InSbS in C2/m
functional: LDA
E_form: -0.37 eV atom⁻¹

Mo2W2GeSi7 in P4mm, neutral molybdenum vacancy defect (Vac_Mo) (next to 10 Si), 48-atom host supercell
functional: HSE12s
electronic density of states near the Fermi level (within about 0.4 eV): 0.099 states/eV per atom

BiAuSrSe3 in P21/m
functional: r2SCAN
unit cell dimension a: 8.378 Å
unit cell dimension b: 4.094 Å
lattice constant c: 10.04 Å
volumetric mass density: 7.599 g/cc
average nearest-neighbor distance ⟨d_NN⟩: 2.772 Å
conventional unit cell angle β: 112.0 deg

kotulskite (PdTe) in P63/mmc, (10-10)-oriented surface, 7.2 Å thick
functional: HSE06
remark: doubtful: it includes the strain energy of another functional's geometry
E_surf: 0.34 J m-2

Nb3Ti7, slab model of the (100) surface, thickness: approx. 13 Å, indexing: ordered cell, substitution: Mn for outermost Ti
functional: PBEsol
electronic density of states near the Fermi level (within about 0.2 eV): 1.412 states/eV per atom
spin polarization near E_F: 0.71 %

MoNbSi2C4 in P3m1, substitutional antimony on the silicon site (Sb_Si) (site 1 of 2), 1 in every 8 substituted
functional: BEEF-vdW
substitution energy: 2.75 eV

Cu4PtRh(101) slab in P4/mmm, 10.5 Å thick
functional: r2SCAN
calculated bandgap: 0.00 eV

AlAuCa(100) slab in P4/nmm, 10.7 Å thick
functional: PBEsol
electronic density of states near the Fermi level (within about 0.2 eV): 0.624 states/eV per atom

Ga2IrLa5 in Pbam
functional: HSE06
calculated bandgap: 0.00 eV

SnSiGe2C4 in I212121
functional: HSE06
E_form: 0.34 eV atom⁻¹

Ag2SiSe3(100) slab in Cmc21, 12.0 Å thick
functional: LDA
electron affinity (EA): 4.56 eV

BiB2O4F in P32
functional: TM
remark: doubtful: it includes the strain energy of another functional's geometry
E_form: -2.27 eV atom⁻¹

GaSe, substitutional chlorine on the selenium site (Cl_Se) in a sheet, 1 in every 18 substituted
functional: r2SCAN
calculated largest gap near E_F: 1.954 eV
calculated gap between the highest occupied and lowest unoccupied levels: 0.000 eV

SnNiZr10Sb4 in C2, neutral tin-on-zirconium antisite (Sn_Zr) (6-fold site), 32-atom host supercell
functional: PBEsol
electronic density of states near the Fermi level (within about 0.4 eV): 0.852 states/eV per atom

ZnSiO3(001) slab in Pnma, 9.6 Å thick
functional: PBEsol
electron affinity (EA): 4.24 eV

AlAsO4 in P21
functional: HSE06
calculated largest gap near E_F: 6.291 eV
calculated gap between the highest occupied and lowest unoccupied levels: 6.291 eV